[DFT-PBEsol] BaNiCu2 (space group R3m), neutral Cu-on-Ni antisite, 32-atom cell: mean density of states in a window of roughly ±0.4 eV centred on E_F = 0.573 states/eV per atom
[DFT-r2SCAN] Zn3PbSe4 (space group Pm-3m): mean density of states in a window of roughly ±0.4 eV centred on E_F = 0.157 states/eV per atom
[MS-B86bl] NiCu2AgAl (space group Pm): mean density of states in a window of roughly ±0.4 eV centred on E_F = 0.546 states/eV per atom, spin polarisation near the Fermi level = -24.05 %, largest atomic spin magnetic moment = 0.485 Bohr magnetons
[DFT-r2SCAN] HfCuGaAl (space group Pmmm), substitutional Au impurity at the Ga site (AuGa), 1 in 8: mean density of states in a window of roughly ±0.4 eV centred on E_F = 0.375 states/eV per atom
[optB86b-vdW] Ni3Si (trinickel silicide) (space group Pm-3m), substitutional Bi impurity at the Si site (BiSi), 1 in 8: mean density of states in a window of roughly ±0.4 eV centred on E_F = 0.617 states/eV per atom
[r2SCAN+SOC] ZrNbTi6Si8 (space group P2/m), neutral vacant Ti site (VTi) (site 4 of 4), 32-atom cell: mean density of states in a window of roughly ±0.4 eV centred on E_F = 0.560 states/eV per atom
[DFT-HSE06] La2Ag3CuAl4 (space group P-4m2), substitutional Ga impurity at the Al site (GaAl) (site 2 of 3), 25% Ga: mean density of states in a window of roughly ±0.4 eV centred on E_F = 0.506 states/eV per atom
[DFT-HSE06] HfGe2 (hafnium digermanide) (space group C2/c), substitutional As impurity at the Ge site (AsGe) (6-fold site), 1 in 20: mean density of states in a window of roughly ±0.4 eV centred on E_F = 0.280 states/eV per atom
[DFT (LDA)] MnAl (manganese aluminum) (space group Pm-3m): mean density of states in a window of roughly ±0.4 eV centred on E_F = 1.158 states/eV per atom, spin polarisation near the Fermi level = -66.34 %, largest atomic spin magnetic moment = 1.823 Bohr magnetons; vs experiment: MnAl (τ, P4/mmm): ordered moment 1.94 μB (for Mn)
[MS-B86bl] HfTiPt2Se8 (space group P2/m), neutral Pt vacancy (site 1 of 2), 24-atom cell: mean density of states in a window of roughly ±0.4 eV centred on E_F = 0.310 states/eV per atom
[DFT-r2SCAN] Cu2GeSTeSe (space group P1): mean density of states in a window of roughly ±0.4 eV centred on E_F = 0.270 states/eV per atom, mixing energy relative to Cu2GeSSe2 and Cu2GeSTe2 in the Imm2 structure = 9.631 meV/atom
[vdW-DF-C09] MgCu2SnSe4 (space group P-42m) (remark: doubtful: the average over energy may be far from the value at the Fermi level itself, and can even change the other way): mean density of states in a window of roughly ±0.4 eV centred on E_F = 0.281 states/eV per atom
[DFT-r2SCAN] VPt8 (space group I4/mmm): mean density of states in a window of roughly ±0.4 eV centred on E_F = 0.977 states/eV per atom
[DFT-PBEsol] Sc6Se5S (space group C2/m), neutral vacant Sc site (VSc) (site 2 of 2), 36-atom cell: mean density of states in a window of roughly ±0.4 eV centred on E_F = 0.462 states/eV per atom
[BEEF-vdW] AgZn2Ga (space group P4/mmm), Al substituting for Zn, 1 in 16 (remark: doubtful: the k-mesh, or the interpolation on it, may be too coarse): mean density of states in a window of roughly ±0.4 eV centred on E_F = 0.287 states/eV per atom
[DFT (LDA)] URuSi (space group Pnma), substitutional Lu impurity at the U site (LuU), 1 in 8 (remark: doubtful: the cells may be in different spin or electronic states, so their differences needn't come from the stated change): mean density of states in a window of roughly ±0.4 eV centred on E_F = 1.440 states/eV per atom
[DFT (LDA)] TiVB2 (space group Pm): mean density of states in a window of roughly ±0.4 eV centred on E_F = 0.451 states/eV per atom
[DFT (LDA)] AgP2F12, sheet (remark: doubtful: the average over energy may be far from the value at the Fermi level itself, and can even change the other way): mean density of states in a window of roughly ±0.4 eV centred on E_F = 0.220 states/eV per atom
[rev-vdW-DF2] SbP3 (space group R3m): mean density of states in a window of roughly ±0.4 eV centred on E_F = 0.217 states/eV per atom
[DFT-r2SCAN] Hf15Te10Br2 (space group Cm), close pair: mean density of states in a window of roughly ±0.4 eV centred on E_F = 0.488 states/eV per atom
[DFT-r2SCAN] Ta2Ni2GeSi (space group Pmc21), substitutional Ga impurity at the Si site (GaSi), 1 in 4: mean density of states in a window of roughly ±0.4 eV centred on E_F = 0.551 states/eV per atom
[DFT-HSE06] AuCu6In2 (space group C2/m): mean density of states in a window of roughly ±0.4 eV centred on E_F = 0.239 states/eV per atom
[DFT-PBEsol] BaMnNiP2 (space group I-4m2): mean density of states in a window of roughly ±0.4 eV centred on E_F = 0.610 states/eV per atom, G_Hill = 61.99 GPa, Young's modulus (Voigt–Reuss–Hill average) = 153.0 GPa, elastic stiffness constant C11 = 199.9 GPa, elastic stiffness constant C12 = 57.58 GPa, elastic stiffness constant C13 = 59.14 GPa
[r2SCAN+D3(BJ)-ATM] HfTiGaC (space group P-3m1): mean density of states in a window of roughly ±0.4 eV centred on E_F = 0.335 states/eV per atom
[optB88-vdW] Nb2MoReS8 (space group Imm2): mean density of states in a window of roughly ±0.4 eV centred on E_F = 0.516 states/eV per atom
[DFT-HSE06] SrLaIr (space group P3m1), neutral native La interstitial (La_{i}), 27-atom cell: mean density of states in a window of roughly ±0.4 eV centred on E_F = 0.524 states/eV per atom
[DFT (LDA)] HfFe4Ge2 (space group P42/mnm): mean density of states in a window of roughly ±0.4 eV centred on E_F = 0.979 states/eV per atom, spin polarisation near the Fermi level = -10.00 %, largest atomic spin magnetic moment = 1.831 Bohr magnetons
[DFT-PBEsol] Sn5C3Ge2 (space group P3m1), neutral vacant Sn site (VSn) (site 1 of 5), 30-atom cell: mean density of states in a window of roughly ±0.4 eV centred on E_F = 0.260 states/eV per atom
[DFT-PBEsol] V4SnC2Se (space group P-6m2): mean density of states in a window of roughly ±0.4 eV centred on E_F = 0.737 states/eV per atom
[DFT-r2SCAN] Sc3Pt2Al (space group C2/m): mean density of states in a window of roughly ±0.4 eV centred on E_F = 0.585 states/eV per atom
[DFT-r2SCAN] Y3Pd2In3 (space group P31m), neutral vacant Y site (VY), 24-atom cell: mean density of states in a window of roughly ±0.4 eV centred on E_F = 0.572 states/eV per atom
[rVV10] HfZrPtSe6 (space group P3m1), substitutional P impurity at the Se site (PSe) (site 6 of 6), 1 in 24: mean density of states in a window of roughly ±0.4 eV centred on E_F = 0.226 states/eV per atom